First-principles data

DFT (r2SCAN) gives fcc Cu Σ11 (113)[1-10] symmetric tilt grain boundary containing Zr solute (optimal segregation site, A = 0.85 nm² per solute atom) a distance from the Zr solute to the nearest Cu atom of 2.62 Å, an atoms-in-molecules (AIM) charge of the Zr solute atom of 1.55 e and a Voronoi volume of the Zr solute of 13.7 Å³.